DFT results

rev-vdW-DF2//r2SCAN+rVV10 gives an inhibitor layer of benzoic acid (bound by PhCOOH → C7H5O2* + ½ H2) on Ru(0001) (clean surface) (surface cell area 1.57 nm²) (remark: r2SCAN+rVV10 missed its lab check on layers' densities and losses) a full-layer coverage, until sites run out or further molecules gain over 2.0 eV less than the first of 1.9 molecules per nm².
binary-encounter-Bethe (BEB) theory on Hartree-Fock orbitals with an ωB97M-V threshold predicts that gaseous TaOCl (name: chlorooxotantalum) (remark: not checked against measurements; Hartree-Fock's electronic state may differ from DFT's; a ground state's spin is unsure; spin-contaminated; lacks the spin-orbit correction) has a rate coefficient for ionization by electron impact (Maxwell–Boltzmann distribution, k_BT_e = 2 eV) of 5.3e-16 m³/s, a rate coefficient for ionization by electron impact (Maxwell–Boltzmann distribution, k_BT_e = 3 eV) of 3.1e-15 m³/s, a rate coefficient for ionization by electron impact (Maxwell–Boltzmann distribution, k_BT_e = 5 eV) of 1.6e-14 m³/s and a rate coefficient for ionization by electron impact (Maxwell–Boltzmann distribution, k_BT_e = 10 eV) of 7.1e-14 m³/s.
HSE06 on r2SCAN geometries predicts that an O atom (bonded to 1 In and 3 Zn at 1.96 to 2.43 Å) in amorphous In-Zn oxide (In:Zn = 1:3) (defect-free, quenched sample 3) (remark: such values missed their lab check; a learned potential made the glass; the sign means little, as η is near 1) has a ¹⁷O quadrupolar coupling constant C_Q of -3.76 MHz.
optB88-vdW//rev-vdW-DF2 predicts that C-adatom-covered C49-TiSi<sub>2</sub>(021) (Si-terminated, axes a < c < b) (supercell area of 1.36 nm²) (remark: not checked against measurements) has an adlayer formation energy per adsorbate at 0.7/nm², with gaseous CH<sub>4</sub> and H<sub>2</sub> as reference states of 1.21 eV, an adlayer formation energy per adsorbate at 2.2/nm², with gaseous CH<sub>4</sub> and H<sub>2</sub> as reference states of 1.21 eV, an adlayer formation energy per adsorbate at 3.7/nm², with gaseous CH<sub>4</sub> and H<sub>2</sub> as reference states of 1.20 eV, an adlayer formation energy per adsorbate at 5.9/nm², with gaseous CH<sub>4</sub> and H<sub>2</sub> as reference states of 1.59 eV and an adlayer formation energy per adsorbate at 7.4/nm², with gaseous CH<sub>4</sub> and H<sub>2</sub> as reference states of 1.70 eV.
r2SCAN predicts that an O atom (bonded to 2 In and 1 Ga; 3.54 Å from the defect) at interstitial H (charge -1; as a hydroxyl; nearest metals In at 2.4 Å, Zn at 2.5 Å, In at 2.6 Å, Zn at 2.6 Å and Ga at 3.5 Å) in amorphous In-Ga-Zn oxide (In:Ga:Zn = 1:1:4) (remark: such values missed their lab check; a learned potential made the glass; it may ionize in a larger cell; metals trap two of the electrons, and in HSE06 such forms are almost never as stable as charge +1) has a ¹⁷O quadrupolar coupling constant C_Q of 4.28 MHz and a quadrupole asymmetry parameter η of 0.76.
r2SCAN+rVV10 gives a free-standing (101) film of 5 cation layers cut from tetragonal (P42/nmc) HfO2 (indexed on a 3.6 × 3.6 × 5.2 Å cell, with 3 H2O taken up on each face per 45 Å² cell) (remark: not checked against measurements; it may have no barrier to the lower form; only metastable) an average metal–oxygen bond distance for surface O bonded to 3 cations of 2.11 angstrom, an average net atomic charge (Bader) of surface oxygen with 3 cation neighbors of -1.32 e, an average metal–oxygen bond distance for surface O bonded to 4 cations of 2.24 angstrom, an average net atomic charge (Bader) of surface oxygen with 4 cation neighbors of -1.32 e, an average bond length of surface OH bonded to 1 metal atom of 2.07 angstrom and a mean net Bader charge of OH attached to 1 cation at the surface of -0.69 e.
ωB97M-V/C-PCM//B3LYP-D4 predicts that Si-O scission by OH⁻(aq) in Si(OH)<sub>3</sub>-OAl(OH)<sub>2</sub>(H<sub>2</sub>O) (Al silicate cluster) (with 3 extra explicit water molecules and 1 M etchant, via an associative route) (remark: this method missed its lab check; includes the metal's uptake of water; the metal may hold too few waters; forms with a further bridge, which can be much lower, were left out) has a ΔG of the reactant complex vs. separated reactants (25 °C) of -92.6 kJ mol⁻¹, a free energy of activation from the separated reactants to the first transition state at 25 °C (Si–O bond formation with 2 hydrogen transfers) of 27.7 kJ mol⁻¹, a ΔG(separated reactants → intermediate adduct) at 25 °C of -28.3 kJ mol⁻¹, a Gibbs energy of the Si–O cleavage transition state (TS2) at 25 °C measured from the reactants at infinite separation of -29.6 kJ mol⁻¹ and a free energy of the product complex with respect to the isolated reactants at 25 °C of -66.0 kJ mol⁻¹.
PBEsol predicts that RP-phase Sr<sub>3</sub>Ti<sub>2</sub>O<sub>7</sub> with 1 Pb_Sr per 2 f.u. (stress-free, space group P1, the ideal Ruddlesden-Popper cell's axes a ≤ b) (remark: not checked against measurements) has a unit-cell edge length a of 3.886 angstrom, a length of lattice vector b of 3.897 angstrom, a cell length c of 20.315 angstrom, a formula-unit volume of 153.80 Å^3, an avg. ∠M–X–M (X = anion linking MX₆ octahedra) of 176.1 ° and a maximum deviation of the cell angles from 90° of 0.5 °.
LAK on r2SCAN geometries gives an O atom (bonded to 2 Ga and 1 Zn at 1.83 to 1.98 Å) (the higher in coupling of 2 such) in amorphous Ga-Zn oxide (Ga:Zn = 1:1) (defect-free, quenched sample 1) (remark: such values missed their lab check; a learned potential made the glass) a ¹⁷O quadrupolar coupling constant C_Q of 5.34 MHz.
HSE06 predicts that vacancy-compensated Co-doped ZrO<sub>2</sub> (monoclinic, P21/c) with 3.12% Co on cation sites and 1.56% vacancies on O sites (zero stress, one Zr<sub>31</sub>CoO<sub>63</sub> special quasirandom structure (SQS)) (remark: not checked against measurements) has a calculated band gap (counting any defect levels) of 4.55 eV.
HSE06 on r2SCAN+rVV10 geometries predicts that an isolated slab with 2 metal-atom layers built from bulk P42/nmc Hf<sub>0.5</sub>Zr<sub>0.5</sub>O<sub>2</sub> in the (001) orientation (2 H<sub>2</sub>O adsorbed on each side of the slab per 26 Å² cell, Hf and Zr on alternating planes, indexed to a 3.6 × 3.6 × 5.2 Å bulk cell) (remark: not checked against measurements) has a relative energy of the parent bulk polymorph, referenced to bulk monoclinic P21/c of 124.3 meV per cation.
rev-vdW-DF2 on r2SCAN+rVV10 geometries gives single Ru atom on freestanding pristine graphene (remark: not checked against measurements) a permeation barrier across the sheet, referenced to the landing site of 7.30 eV.